According to r2SCAN, w-GaN:In with In at 8.33% of cation sites ((0001)-oriented film at -1% biaxial strain, single Ga44In4N48 special quasirandom structure, monodomain) (remark: not checked against measurements) has a stiffness coefficient C11 of 361 GPa, a stiffness coefficient C12 of 145 GPa, a stiffness coefficient C13 of 100 GPa, a stiffness coefficient C33 of 398 GPa and a stiffness coefficient C44 of 90 GPa.
According to r2SCAN, Al-substituted m-phase Hf0.5Zr0.5O2 (P21/c) with an Al cation fraction of 6.25% and a compensating O-vacancy fraction of 1.56% (polar-phase (111) in-plane lattice, ε_∥ = +1%, this phase in its lowest-energy epitaxial orientation, single quasirandom Hf15Zr15Al2O63 supercell) (remark: not checked against measurements; the monoclinic phase is strongly distorted) has an energy difference from the polar Pca2_1 film, E − E_film(Pca2_1) of 28.1 meV per formula unit.
According to r2SCAN, the Cl_O defect in amorphous InGaZnO4 (charge -1, as a chloride ion, with two electrons trapped near it, with Cl bonded to Zn at 2.35 Å, In at 2.58 Å, In at 2.74 Å, In at 2.94 Å) (remark: a learned potential made the glass; in a larger cell the conduction band may take its electrons; the ion has left its site, so it's more like an interstitial near a neutral vacancy) has a wavenumber of the highest harmonic normal mode of the defect in a frozen host of 271 cm⁻¹ and a net atomic charge of that Cl from Bader analysis of -0.68 e.
According to HISS, a F_{i} center in monoclinic HfO2 (P21/c) (total magnetic moment 2 μB for q = +1 and 1 μB for q = 0, metastable configuration at q = +1) (remark: the same atoms are lower as another defect) has a generalized coordinate change ΔQ, charge states +1/0 of 3.69 amu^½ Å and a ΔR_max between charge states +1 and 0 of 0.16 Å.
At the HSE06 level, interstitial H near the interface of GeO2 on Ge(001) (3.7 Å into the amorphous GeO2 from interface 1, bonded to 1 O at charge +1, bonded to 1 O at charge -1) (remark: one site in one model; the H stays a proton, with its electrons on the stack's own atoms; this method missed its lab check; includes rebonding) shows an offset ΔQ of the potential energy minima in the configuration coordinate diagram, +1/0 of 7.8 amu^½ Å.
According to ωB97M-V/SMD//B3LYP-D4 with no outer waters, the aqueous [CdF2(H2O)4] complex (distorted octahedral structure, 2S + 1 = 1) has an intrinsic atomic orbital partial charge on cadmium of 1.60 e, an average net charge per F ligand from IAO population analysis of -0.87 e, an average IAO charge per water ligand of 0.03 e and a maximum hydrogen IAO charge of 0.430 e.
According to ωB97M-V//ωB97X-D3(BJ), the gas-phase dissociation AlMe(OiPr) → AlMe + OiPr (remark: not checked against measurements) has a bond dissociation energy (BDE) at 0 K of 3.27 eV.
According to r²SCAN+rVV10, CHF3 on Si0.5Ge0.5(100)-(2×1):H, one H on every dimer atom (associative (non-dissociative) adsorption at 0.82 nm⁻²) (remark: one random arrangement of the alloy) has a minimum nonbonded F(ads)···Ge(surf) distance of 3.38 Å, a largest change in d(C–F) from the free to the adsorbed molecule of 0.007 Å and a largest change in d(C–H) from the free to the adsorbed molecule of 0.000 Å.